First-principles data

In6AlAs6P [R3m] was studied in PBEsol, where its lowest ω_opt(Γ) (< 0 if imaginary) equals 25.53 cm⁻¹, its Tr(κL)/3 at 300 K equals 13.62 W m-1 K-1, its lattice thermal conductivity perpendicular to the c axis at 300 K equals 15.44 W m-1 K-1 and its mean κ_lat of the monoisotopic crystal at T = 300 K equals 13.64 W m-1 K-1. Within HSE03, CoAgSn4 [P4/mmm] is found to have a lowest ω_opt(Γ) (< 0 if imaginary) of 44.58 cm⁻¹. Al4PN2Sb [P-4m2] was studied in r²SCAN, where its lowest ω_opt(Γ) (< 0 if imaginary) equals 84.73 cm⁻¹. RuAl5 [P-3m1] was studied in PBEsol, where its lowest ω_opt(Γ) (< 0 if imaginary) equals 74.96 cm⁻¹. YScZnNi [F-43m] was studied in PBEsol, where its lowest ω_opt(Γ) (< 0 if imaginary) equals 62.55 cm⁻¹. Within r²SCAN, CuAg2C3N3S3 [Cm] (+2.4% biaxial strain in the (001) plane) is found to have a lowest ω_opt(Γ) (< 0 if imaginary) of 31.37 cm⁻¹, an average ε∞ of 3.633 and a long-wavelength index of refraction (isotropic average) of 1.906. Within HISS, CdSnO3 [Cmcm] is found to have a lowest ω_opt(Γ) (< 0 if imaginary) of 74.92 cm⁻¹. Within r²SCAN, SrLaAu2P2 [P-3m1] (-1.2% uniaxial strain along [11-20]) is found to have a lowest ω_opt(Γ) (< 0 if imaginary) of 65.08 cm⁻¹. YCuTe2 [P-3m1] was studied in PBEsol, where its lowest ω_opt(Γ) (< 0 if imaginary) equals 64.91 cm⁻¹. ordered Ba0.5Sr0.5Ga2 [F-43m] was studied in PBEsol, where its lowest ω_opt(Γ) (< 0 if imaginary) equals 77.32 cm⁻¹, its electron-phonon coupling strength λ equals 0.901 and its electron MFP at 300 K equals 3.798 nm. Within PET-OMat-S (machine-learned potential), NaRhTe2 [P-3m1] is found to have a lowest ω_opt(Γ) (< 0 if imaginary) of 104.0 cm⁻¹. Within r²SCAN, TlCu2Bi [Pmmn] is found to have a lowest ω_opt(Γ) (< 0 if imaginary) of 37.88 cm⁻¹.